HSE06 on r²SCAN+rVV10 geometries gives 2H-MoSe₂ (P63/mmc) with 12.5% of the Mo atoms replaced by Ta (2.0×10²¹ cm⁻³) (bulk layered material, ordered neutral dopants, lattice constants fixed at pristine r2SCAN+rVV10 values, SOC neglected) (remark: not checked against measurements) an energy of the conduction valley at 0.25 of the way from K to H relative to the band edge (undoped host) of 0.171 eV, a change on doping in the energy of the conduction valley at 0.25 of the way from K to H relative to the band edge of 0.027 eV, a depth of the valence valley at K below the valence band edge (undoped host) of 0.274 eV and a change on doping in the depth of the valence valley at K below the valence band edge of 0.066 eV. r²SCAN+rVV10 predicts that the band of the scissor of CH2 bonded to C and N (mixed with the antisymmetric deformation of CH3 bonded to N; antisymmetric deformation of CH3 bonded to C; the lower in wavenumber of 2 such; one mode per cell) at the reacting site after the step Hf(NEtMe)4 → Hf(NEtMe)3* + NEtMe* on bare α-quartz SiO2(0001), closed by siloxane bridges (slab model with a cell area of 1.4 nm²) (remark: not checked against measurements; the product may have lower forms) has an IR intensity per cell with the field normal to the surface of 0.2 km/mol. HSE06 ΔSCF on r²SCAN+rVV10 geometries gives a C atom (in C8H13HfO; bonded to H, 2 C and Hf; one of 4 alike) of the adsorbed product of the step O-H* + Hf(MeCp)2Me(OMe) → O-Hf(MeCp)Me(OMe)* + MeCpH on hydroxylated (1̄11) surface of monoclinic HfO₂ with 2.3 terminal and 2.3 bridging OH groups per nm² (surface coverage 0.76 nm⁻²) (remark: not checked against measurements; the product may have lower forms) a core-level C 1s binding-energy shift (relative to C bonded to H, 2 C and Hf in gaseous Hf(MeCp)2Me(OMe), 1.42, 1.42 and 2.50 Å from its heavy neighbours) of -0.17 eV. HSE gives ZrO₂ in the tetragonal P42/nmc structure with Zn replacing 3.12% of the cations, charge-balanced by vacancies on 1.56% of the O sites (stress-free, Zr₃₁ZnO₆₃ SQS supercell, one configuration) (remark: not checked against measurements) a shortest cell edge in the pseudocubic setting of 5.078 Å, a bpc (apc ≤ bpc ≤ cpc) of 5.078 Å and a length of the longest pseudocubic cell edge of 5.194 Å. RPBE gives a Si dangling bond bonded to two C atoms and one N atom near the interface between nitrided SiO₂ and 4H-SiC(112̄0) (0.6 Å into the 4H-SiC from interface 1, total charge 0, reaction: Si-F + H2O → Si-OH + HF) (remark: one path at one site in one model; an end point may not be fully relaxed; not checked against measurements) an energy of the transition state with respect to a lone neutral passivated site and a free H₂O molecule of 2.28 eV and a final-state energy relative to the isolated neutral passivated site and gas-phase H₂O of 1.92 eV. RPBE + dilute-defect thermodynamics predicts that CaAl₄ in I4/mmm (Al-rich by 0.2 at.%) (remark: the same calculation in r2SCAN missed its lab check on diffusion in compounds) has a total effective activation energy (vacancy formation plus migration) for diffusion perpendicular to the c axis by Al vacancies at 300 °C of 0.82 eV, a Q_eff ⊥ c (300 °C, Ca antisite-vacancy pair, formation + migration) of 4.08 eV and an effective activation energy of diffusion perpendicular to the c axis at 300 °C, Al interstitial mechanism, formation and migration included of 1.99 eV. rev-vdW-DF2 gives the decomposition of surface-bound MoOCl₄ to surface-bound MoCl₄ and O on Mo(110) with 10.7 coadsorbed NH per nm² (periodic surface cell of 1.12 square nanometres) (remark: the layer rearranges into a higher form than its reference, and a lower one may exist) a length of the breaking Mo-O bond in the transition state of 3.00 Å, a magnitude of the TS imaginary frequency with the slab atoms held fixed of 37 cm-1, a total net Bader charge of the adsorbed species in the TS geometry of -2.00 e and a zero-point energy correction to the forward activation energy of -0.03 eV. r²SCAN-D4//ωB97X-D3(BJ) predicts that the gas-phase dissociative electron attachment e⁻ + TaCl4(dmp) → TaCl3(dmp) + Cl⁻ (dmp: 3-dimethylaminopropyl) (remark: not checked against measurements) has a thermodynamic threshold (T = 0 K) of 0.40 eV. B2GP-PLYP-D3(BJ)//ωB97X-D3(BJ) predicts that the gas-phase dissociation AuMe(C2H4) → Au(C2H4) + CH3 (remark: not checked against measurements) has a bond dissociation energy D_0 of 3.30 eV. HSE06//r²SCAN+rVV10 predicts that HF-covered Si(100), 5.1 molecules/nm² adsorbed on the clean p(2×2) buckled-dimer reconstruction (in-plane supercell area: 1.18 nm2) (remark: a rebuilt layer, which a real surface needn't reach; r2SCAN+rVV10 missed its lab check on level shifts) has an E_HOMO of the slab (vs. vacuum level) of -6.08 eV and a conduction band edge position of the slab vs. vacuum of -4.25 eV. r²SCAN on HSE06 geometries gives the v_Mg-N_O associate in magnesia in Fm3̄m (charge -2, spin 1/2, about C4v symmetry, nucleus: O with 6 Mg at 2.09 to 2.18 Å, 2.96 Å from the atom with the most spin, mean of 4 alike) an eQV_zz/h at the ¹⁷O nucleus of -0.11 MHz and an integrated spin magnetization in the atom's Voronoi volume of 0.015 electrons. PBEsol (partly with r²SCAN force constants) + T-matrix and Boltzmann transport gives Co_Ga in zinc-blende gallium(III) arsenide in F4̄3m (defect charge -1, spin moment 3 μB, concentration 1·10²⁰ cm⁻³, neglecting scattering by free electrons and holes) (remark: the same calculation in r2SCAN missed its lab check on dopants that give free carriers; the defect's scattering is probably a little low; leaves out scattering by the defect's spin or reorientation; the change in the bonds probably reaches beyond the atoms calculated) a mean defect-induced phonon scattering rate at 0.5 THz of 0.0095 ns⁻¹, a mean defect-induced phonon scattering rate at 1 THz of 0.20 ns⁻¹, a mean defect-induced phonon scattering rate at 1.5 THz of 1.8 ns⁻¹, a mean defect-induced phonon scattering rate at 2 THz of 11 ns⁻¹, a mean defect-induced phonon scattering rate at 3 THz of 10 ns⁻¹ and a mean defect-induced phonon scattering rate at 4 THz of 2.3 ns⁻¹.